DFT results

Q: What does r²SCAN give for Ti4C3As (P63/mmc, No. 194)?
A: The E_form is -1.0 eV per atom.